We ran optB88-vdW//rev-vdW-DF2 on H transfer from adsorbed CH3OH to adsorbed acac, giving Hacac* + CH3O*, on Ru(10-15) (Hacac: acetylacetone (enol), acac: acetylacetonate) (remark: not checked against measurements) and found that its energy of reaction with all species adsorbed separately is -0.21 eV.

We ran RPBE//rev-vdW-DF2 on H loss from cyclo[C(CHCH3)CHCH(O)CHCHCH]* to the surface, giving cyclo[C(CHCH2)CHCH(O)CHCHCH]* + H*, on Mo(111) (remark: not checked against measurements) and found that its energy of reaction with all species adsorbed separately is -0.23 eV.

When Si(CH3)(OH)(a) → CH3(a) + SiOH(a) on the tungsten (110) surface is calculated with rev-vdW-DF2 (remark: not checked against measurements), the energy of reaction with all species adsorbed separately is -0.56 eV.

We ran r2SCAN+rVV10//rev-vdW-DF2 on the surface step SiF* + H* → HF* + Si* over Co/Si-terminated CoSi(100) (remark: not checked against measurements; the slab's lower magnetic state isn't used) and found that its energy of reaction with all species adsorbed separately is 1.31 eV.

When the reaction O-[C6H11]* + Hf(NMe2)4 → O-Hf(NMe2)3* + [C6H11]NMe2 (Hf(NMe2)4 = tetrakis(dimethylamido)hafnium) at a full inhibitor layer of 3-hexyne (bound by hexyne + H* → C6H11*; 2.5 per nm²) on amorphous HfO2 with 6.7 OH per nm² (1.19 nm² cell) is calculated with optB88-vdW//r2SCAN+rVV10 (remark: not checked against measurements; one patch of a glass that a learned potential made; the separated products may be too high), the reaction energy from the separated reactants to the separated products is -0.54 eV.

When IrI* → Ir* + I* on Ir(111) is calculated with RPBE//rev-vdW-DF2 (remark: this method puts whole depositions too far uphill), the energy of reaction with all species adsorbed separately is 0.58 eV.

When the reaction O-H* + MoCl5 → O-MoCl4* + HCl at a full inhibitor layer of butylphosphonic acid (bound by BuPO3H2 + OH* → PC4H10O3* + H2O; 3.4 per nm²) on OH-terminated amorphous SiO2 (4.1 OH nm⁻²) (simulation cell cross-section 1.45 nm²) is calculated with optB88-vdW//r2SCAN+rVV10 (remark: not checked against measurements; one patch of a glass that a learned potential made; the slab has a lower form), the reaction energy from the separated reactants to the separated products is 0.51 eV.

We ran rev-vdW-DF2 on the reaction Rh(acac)(cod)* → Rh(acac)* + cod* on Rh(211) (acac: acetylacetonate, cod: 1,5-cyclooctadiene) (remark: this method puts whole depositions too far uphill) and found that its energy of reaction with all species adsorbed separately is -1.15 eV.

We ran optB88-vdW//rev-vdW-DF2 on the formation of Mo(NH2)F3* and HF* from Mo(NH2)(HF)F3* on the Mo/N-terminated (001) facet of β-phase Mo2N (remark: this method puts whole depositions too far uphill) and found that its energy of reaction with all species adsorbed separately is -0.07 eV.

We ran r2SCAN+rVV10 on the reaction NH2* + EtOH → OEt* + NH3 (EtOH = ethanol) on amorphous Si3N4 with surface densities of 4.3 NH2 and 4.3 NH per nm² (simulation cell cross-section 1.16 nm²) (remark: not checked against measurements; its edge-sharing tetrahedra may be unusually reactive; one patch of a glass that a learned potential made; the slab has a lower form) and found that its reaction energy with the products still adsorbed, referenced to the separated reactants is -1.24 eV, its reaction energy from the separated reactants to the separated products is -0.73 eV and its desorption energy of the gaseous by-product is 0.51 eV.

When the reaction MoOCl4* → MoOCl3* + Cl* on Si-terminated Mo3Si(110) is calculated with r2SCAN+rVV10//rev-vdW-DF2 (remark: this method puts whole depositions too far uphill), the energy of reaction with all species adsorbed separately is -0.44 eV.

When the reaction Si-H* + HfCpCl3 → Si-Cl* + HfH(C5H5)Cl2 (HfCpCl3 = trichloro(cyclopentadienyl)hafnium) on Si(100)-(2×1) with two H per dimer, one on each dimer atom (simulation cell cross-section 1.18 nm²) is calculated with HSE06-D3(BJ)//r2SCAN+rVV10 (remark: not checked against measurements), the reaction energy with the products still adsorbed, referenced to the separated reactants is 0.18 eV, the reaction energy from the separated reactants to the separated products is 0.98 eV and the desorption energy of the gaseous by-product is 0.80 eV.

When the reaction WOCl4 → WOCl3* + Cl* on clean TiN(100) (simulation cell cross-section 1.16 nm²) is calculated with optB88-vdW//r2SCAN+rVV10 (remark: not checked against measurements), the reaction energy with the products still adsorbed, referenced to the separated reactants is -4.66 eV.

When cleavage of iodine from surface-bound SiI3N(CH3)2, with SiI2N(CH3)2 and I both staying adsorbed, on tetragonal MoSi2(112) terminated by silicon is calculated with RPBE//rev-vdW-DF2 (remark: not checked against measurements), the energy of reaction with all species adsorbed separately is -1.60 eV.